Calculated properties

## tetragonal LiSrAlIn2P4 (P-42m)
PBE results
remark: doubtful: it includes the strain energy of another functional's geometry
mixing energy relative to LiSrIn3P4 and LiSrAl3P4 in the P-43m structure: -11.47 meV/atom